Relaxed structures from a DFT study of cyclo[C(CH2)CHCCHCH] adsorbed on Al-terminated D023-ZrAl3(110)

They can include metastable forms and reference structures, such as a clean host or a free molecule. Learned potentials proposed many of the starting structures, and made any amorphous part.

A slab (Al66C6H5Zr18), relaxed in rev-vdW-DF2 with the first 48 atoms held:
95
Lattice="12.1265 0 0 -0.2084 12.1247 0 0 0 25" pbc="T T F"
Al 6.063 0 6
Al 0.993 1.01 6
Al 8.05 2.021 6
Al 2.979 3.031 6
Al 10.036 4.042 6
Al 4.966 5.052 6
Al -0.104 6.062 6
Al 6.952 7.073 6
Al 1.882 8.083 6
Al 8.938 9.094 6
Al 3.869 10.104 6
Al 10.925 11.114 6
Al 3.529 0.505 7.417
Zr 10.662 1.439 7.417
Zr 5.437 2.602 7.417
Al 0.444 3.537 7.417
Al 7.502 4.546 7.417
Zr 2.508 5.481 7.417
Zr 9.41 6.644 7.417
Al 4.416 7.579 7.417
Al 11.474 8.588 7.417
Zr 6.481 9.523 7.417
Zr 1.256 10.685 7.417
Al 8.389 11.62 7.417
Al 6.063 0 8.834
Al 0.993 1.01 8.834
Al 8.05 2.021 8.834
Al 2.979 3.031 8.834
Al 10.036 4.042 8.834
Al 4.966 5.052 8.834
Al -0.104 6.062 8.834
Al 6.952 7.073 8.834
Al 1.882 8.083 8.834
Al 8.938 9.094 8.834
Al 3.869 10.104 8.834
Al 10.925 11.114 8.834
Zr 3.451 0.581 10.25
Al 10.584 1.516 10.25
Al 5.515 2.525 10.25
Zr 0.522 3.46 10.25
Zr 7.423 4.623 10.25
Al 2.43 5.558 10.25
Al 9.488 6.567 10.25
Zr 4.495 7.502 10.25
Zr 11.396 8.665 10.25
Al 6.403 9.599 10.25
Al 1.334 10.608 10.25
Zr 8.467 11.543 10.25
Al 8.041 2.026 11.581
Al 11.994 6.04 11.607
Al 1.872 8.079 11.578
Al 3.874 10.106 11.585
Al 5.852 12.118 11.587
Al 1.009 1.04 11.715
Al 2.957 3.027 11.718
Al 10.031 4.057 11.65
Al 4.98 5.061 11.717
Al 6.968 7.057 11.702
Al 8.968 9.103 11.738
Al 10.928 11.119 11.691
Zr 10.645 1.462 13.034
Zr 5.418 2.57 13.036
Zr 1.281 10.705 13.039
Zr 2.493 5.507 13.05
Zr 9.415 6.635 13.127
Zr 6.5 9.502 13.075
Al 7.436 4.542 13.271
Al 8.445 11.583 13.344
Al 3.45 0.581 13.431
Al 0.454 3.54 13.368
Al 4.453 7.528 13.377
Al 11.373 8.731 13.428
Al 7.992 1.984 14.243
Al 1.914 8.146 14.225
Al 3.89 10.118 14.239
Al 5.842 12.104 14.244
Al -0.026 6.241 14.278
Al 9.943 3.871 14.376
Al 0.989 1.066 14.537
Al 2.939 3.047 14.541
Al 4.994 5.05 14.518
Al 6.931 7.019 14.48
Al 10.953 11.185 14.481
Al 8.882 9.282 14.767
C 10.162 5.488 15.484
C 9.092 6.487 15.701
H 8.142 6.031 16.061
C 11.288 5.967 16.282
H -0.008 5.327 16.595
C 9.645 7.563 16.551
C 8.952 8.822 16.785
C 10.957 7.215 16.881
H 7.9 8.727 17.089
H 9.487 9.524 17.435
H 11.628 7.82 17.492

A slab (Al66C6H5Zr18), relaxed in rev-vdW-DF2 with the first 48 atoms held:
95
Lattice="12.1265 0 0 -0.2084 12.1247 0 0 0 25" pbc="T T F"
Al 6.063 0 6
Al 0.993 1.01 6
Al 8.05 2.021 6
Al 2.979 3.031 6
Al 10.036 4.042 6
Al 4.966 5.052 6
Al -0.104 6.062 6
Al 6.952 7.073 6
Al 1.882 8.083 6
Al 8.938 9.094 6
Al 3.869 10.104 6
Al 10.925 11.114 6
Al 3.529 0.505 7.417
Zr 10.662 1.439 7.417
Zr 5.437 2.602 7.417
Al 0.444 3.537 7.417
Al 7.502 4.546 7.417
Zr 2.508 5.481 7.417
Zr 9.41 6.644 7.417
Al 4.416 7.579 7.417
Al 11.474 8.588 7.417
Zr 6.481 9.523 7.417
Zr 1.256 10.685 7.417
Al 8.389 11.62 7.417
Al 6.063 0 8.834
Al 0.993 1.01 8.834
Al 8.05 2.021 8.834
Al 2.979 3.031 8.834
Al 10.036 4.042 8.834
Al 4.966 5.052 8.834
Al -0.104 6.062 8.834
Al 6.952 7.073 8.834
Al 1.882 8.083 8.834
Al 8.938 9.094 8.834
Al 3.869 10.104 8.834
Al 10.925 11.114 8.834
Zr 3.451 0.581 10.25
Al 10.584 1.516 10.25
Al 5.515 2.525 10.25
Zr 0.522 3.46 10.25
Zr 7.423 4.623 10.25
Al 2.43 5.558 10.25
Al 9.488 6.567 10.25
Zr 4.495 7.502 10.25
Zr 11.396 8.665 10.25
Al 6.403 9.599 10.25
Al 1.334 10.608 10.25
Zr 8.467 11.543 10.25
Al 6.057 0.006 11.594
Al 8.037 1.998 11.575
Al 10.012 4.049 11.587
Al 12.007 6.064 11.578
Al 1.884 8.082 11.584
Al 3.876 10.099 11.589
Al 0.994 1.013 11.715
Al 6.938 7.058 11.741
Al 8.948 9.106 11.73
Al 10.913 11.098 11.723
Al 2.978 3.011 11.753
Al 4.988 5.068 11.783
Zr 10.629 1.453 13.043
Zr 2.483 5.478 13.031
Zr 5.459 2.6 13.065
Zr 9.419 6.652 13.052
Zr 6.485 9.529 13.067
Zr 1.279 10.656 13.058
Al 7.547 4.575 13.202
Al 4.46 7.597 13.177
Al 3.45 0.602 13.443
Al 0.514 3.442 13.45
Al 11.404 8.658 13.41
Al 8.452 11.559 13.412
Al 6.056 0.014 14.237
Al 8.06 2.016 14.236
Al 12.011 6.051 14.216
Al 1.859 8.064 14.244
Al 10.071 4.047 14.256
Al 3.884 10.115 14.256
Al 0.964 0.982 14.515
Al 10.917 11.111 14.534
Al 8.958 9.116 14.568
Al 7.042 7.065 14.708
Al 2.896 3.031 14.807
Al 4.079 5.721 15.152
H 6.286 3.925 15.597
C 5.694 4.674 16.132
C 5.978 6.101 16.133
C 3.717 3.104 16.737
H 4.349 2.21 16.847
C 4.5 4.367 16.861
C 4.924 6.664 16.935
H 4.784 7.726 17.13
C 4.028 5.624 17.362
H 2.906 3.051 17.479
H 3.117 5.768 17.942

A slab (Al66C6H5Zr18), relaxed in rev-vdW-DF2 with the first 48 atoms held:
95
Lattice="12.1265 0 0 -0.2084 12.1247 0 0 0 25" pbc="T T F"
Al 6.063 0 6
Al 0.993 1.01 6
Al 8.05 2.021 6
Al 2.979 3.031 6
Al 10.036 4.042 6
Al 4.966 5.052 6
Al -0.104 6.062 6
Al 6.952 7.073 6
Al 1.882 8.083 6
Al 8.938 9.094 6
Al 3.869 10.104 6
Al 10.925 11.114 6
Al 3.529 0.505 7.417
Zr 10.662 1.439 7.417
Zr 5.437 2.602 7.417
Al 0.444 3.537 7.417
Al 7.502 4.546 7.417
Zr 2.508 5.481 7.417
Zr 9.41 6.644 7.417
Al 4.416 7.579 7.417
Al 11.474 8.588 7.417
Zr 6.481 9.523 7.417
Zr 1.256 10.685 7.417
Al 8.389 11.62 7.417
Al 6.063 0 8.834
Al 0.993 1.01 8.834
Al 8.05 2.021 8.834
Al 2.979 3.031 8.834
Al 10.036 4.042 8.834
Al 4.966 5.052 8.834
Al -0.104 6.062 8.834
Al 6.952 7.073 8.834
Al 1.882 8.083 8.834
Al 8.938 9.094 8.834
Al 3.869 10.104 8.834
Al 10.925 11.114 8.834
Zr 3.451 0.581 10.25
Al 10.584 1.516 10.25
Al 5.515 2.525 10.25
Zr 0.522 3.46 10.25
Zr 7.423 4.623 10.25
Al 2.43 5.558 10.25
Al 9.488 6.567 10.25
Zr 4.495 7.502 10.25
Zr 11.396 8.665 10.25
Al 6.403 9.599 10.25
Al 1.334 10.608 10.25
Zr 8.467 11.543 10.25
Al 8.062 2.044 11.575
Al 10.043 4.035 11.594
Al 12.015 6.067 11.588
Al 1.881 8.084 11.584
Al 3.883 10.102 11.578
Al 5.879 12.117 11.587
Al 2.978 3.028 11.715
Al 4.978 5.068 11.723
Al 6.943 7.06 11.73
Al 8.953 9.108 11.741
Al 0.994 1.031 11.753
Al 10.903 11.099 11.783
Zr 5.47 2.589 13.044
Zr 1.281 10.688 13.031
Zr 10.64 1.442 13.065
Zr 2.485 5.51 13.058
Zr 9.406 6.637 13.067
Zr 6.471 9.515 13.052
Al 11.43 8.569 13.177
Al 8.343 11.591 13.203
Al 0.522 3.439 13.443
Al 7.438 4.607 13.412
Al 4.486 7.508 13.41
Al 3.458 0.6 13.45
Al 8.039 2.025 14.236
Al 10.043 4.027 14.236
Al 1.905 8.102 14.244
Al 3.879 10.115 14.216
Al 12.006 6.051 14.256
Al 5.819 12.119 14.256
Al 3.008 3.059 14.515
Al 4.974 5.056 14.534
Al 6.932 7.05 14.568
Al 8.847 9.1 14.708
Al 1.076 1.01 14.809
Al 11.809 10.444 15.151
H 9.81 0.116 15.604
C 9.912 10.062 16.134
C 10.195 11.49 16.135
C 0.255 0.934 16.739
H 11.747 1.827 16.849
C 10.967 9.498 16.932
C 11.391 11.795 16.863
H 11.108 8.435 17.124
C 11.863 10.536 17.36
H 1.065 0.988 17.482
H 0.649 10.392 17.937

A slab (Al66C6H5Zr18), relaxed in rev-vdW-DF2 with the first 48 atoms held:
95
Lattice="12.1265 0 0 -0.2084 12.1247 0 0 0 25" pbc="T T F"
Al 6.063 0 6
Al 0.993 1.01 6
Al 8.05 2.021 6
Al 2.979 3.031 6
Al 10.036 4.042 6
Al 4.966 5.052 6
Al -0.104 6.062 6
Al 6.952 7.073 6
Al 1.882 8.083 6
Al 8.938 9.094 6
Al 3.869 10.104 6
Al 10.925 11.114 6
Al 3.529 0.505 7.417
Zr 10.662 1.439 7.417
Zr 5.437 2.602 7.417
Al 0.444 3.537 7.417
Al 7.502 4.546 7.417
Zr 2.508 5.481 7.417
Zr 9.41 6.644 7.417
Al 4.416 7.579 7.417
Al 11.474 8.588 7.417
Zr 6.481 9.523 7.417
Zr 1.256 10.685 7.417
Al 8.389 11.62 7.417
Al 6.063 0 8.834
Al 0.993 1.01 8.834
Al 8.05 2.021 8.834
Al 2.979 3.031 8.834
Al 10.036 4.042 8.834
Al 4.966 5.052 8.834
Al -0.104 6.062 8.834
Al 6.952 7.073 8.834
Al 1.882 8.083 8.834
Al 8.938 9.094 8.834
Al 3.869 10.104 8.834
Al 10.925 11.114 8.834
Zr 3.451 0.581 10.25
Al 10.584 1.516 10.25
Al 5.515 2.525 10.25
Zr 0.522 3.46 10.25
Zr 7.423 4.623 10.25
Al 2.43 5.558 10.25
Al 9.488 6.567 10.25
Zr 4.495 7.502 10.25
Zr 11.396 8.665 10.25
Al 6.403 9.599 10.25
Al 1.334 10.608 10.25
Zr 8.467 11.543 10.25
Al 3.852 10.103 11.521
Al 6.046 0.002 11.579
Al 8.05 2.017 11.582
Al 10.037 4.034 11.58
Al 12.018 6.071 11.562
Al 2.982 3.03 11.701
Al 4.979 5.072 11.713
Al 6.933 7.054 11.713
Al 1.878 8.093 11.687
Al 8.948 9.096 11.697
Al 10.943 11.1 11.728
Al 1.017 1.017 11.759
Zr 10.641 1.448 13.021
Zr 5.463 2.615 13.034
Zr 2.49 5.478 13.021
Zr 9.408 6.616 13.034
Zr 6.456 9.531 13.029
Zr 1.27 10.716 13.152
Al 3.478 0.63 13.336
Al 0.476 3.504 13.371
Al 7.427 4.616 13.42
Al 4.431 7.532 13.378
Al 11.445 8.618 13.398
Al 8.425 11.564 13.389
Al 3.896 10.141 14.115
Al 6.058 0.018 14.225
Al 8.058 2.021 14.234
Al 10.021 4.023 14.233
Al 12.004 6.036 14.202
Al 2.991 3.069 14.509
Al 4.955 5.09 14.535
Al 6.919 7.065 14.528
Al 8.905 9.052 14.465
Al 1.889 7.979 14.553
Al 10.802 11.034 14.554
Al 1.01 1.209 14.663
C 0.699 11.745 15.822
C 1.723 10.772 15.98
H 2.783 11.047 15.976
C 11.632 11.139 16.465
C 1.948 8.304 16.59
C 1.218 9.582 16.627
H 3.005 8.386 16.891
H 10.875 11.773 16.941
C -0.109 9.842 16.964
H 1.468 7.495 17.158
H 11.35 9.146 17.474
